DFT results

Formula; Method; Result
CH₃CN on the mixed cobalt/silicon-terminated CoSi (100) surface; rev-vdW-DF2; "shortest C–Co bond length between adsorbate and surface 1.88 Å; shortest N–Si bond length between adsorbate and surface 1.85 Å; shortest N–Co bond length between adsorbate and surface 2.05 Å; intramolecular C–H bond length of the adsorbed species 1.10 Å; adsorbate C–C bond length 1.47 Å; intramolecular C–N bond length of the adsorbed species 1.25 Å"
CHCCHC/Co(0001) adsorption system; rev-vdW-DF2; "shortest C–Co bond length between adsorbate and surface 1.85 Å; max. C-C bond length (adsorbate) 1.44 Å; intramolecular C–H bond length of the adsorbed species 1.10 Å"
CH₂N on the mixed aluminum/cobalt-terminated CoAl (110) surface; rev-vdW-DF2; "shortest C–Co bond length between adsorbate and surface 2.09 Å; shortest N–Al bond length between adsorbate and surface 1.87 Å; shortest N–Co bond length between adsorbate and surface 1.90 Å; intramolecular C–H bond length of the adsorbed species 1.10 Å; intramolecular C–N bond length of the adsorbed species 1.36 Å"